a free-standing (101) film of 12 cation layers cut from polar orthorhombic (Pca21) HfO2, polar axis c, with 1 × (OH⁻ added on the positive face and H⁺ added on the negative face) per 36 Å² cell | one-shot HSE06 on r2SCAN+rVV10 orbitals and geometries (remark: this method missed its lab check; sensitive to the arrangement of H; the k-mesh can miss a band edge) | bulk-referenced ionization potential of the positively polarized surface: 7.14 eV | ionization energy from the bulk VBM at the negative polar surface: 6.73 eV
unsupported 5-cation-layer ZrO2 (111) slab cleaved from the centrosymmetric orthorhombic Pbcn phase, Miller indices referred to a 5.0 × 5.6 × 5.2 Å cell, clean surface | r2SCAN+rVV10 (remark: the same calculation in HSE06 missed its lab check; the Pbcn crystal isn't quite a minimum; it may have no barrier to the lower form; only metastable; the k-mesh can miss a band edge) | ionisation potential from the bulk valence band maximum averaged over the two faces: 7.53 eV
unsupported 5-cation-layer slab model of the (111) surface of cubic fluorite CeO2 (Fm-3m), 1 NH3 adsorbed on each surface per 51 Å² cell | one-shot HSE06 on r2SCAN+rVV10 orbitals and geometries (remark: not checked against measurements; sensitive to the arrangement of H; the k-mesh can miss a band edge) | ionisation energy I (mean of top and bottom faces): 5.92 eV
a free-standing (011) film of 10 cation layers cut from polar orthorhombic (Pca21) Hf0.5Zr0.5O2, polar axis c, Hf and Zr in alternate planes, bare | r2SCAN+rVV10 (remark: not checked against measurements; it may have no barrier to the lower form; only metastable; the k-mesh can miss a band edge) | ionization energy (IE) of the surface toward which the polarization points: 3.93 eV | ionisation energy at the polarisation's negative face: 6.39 eV | P+ surface electron affinity: 1.80 eV | E_vac − E_CBM at the negative polar face: 4.26 eV | calculated band gap (counting any surface states): 2.13 eV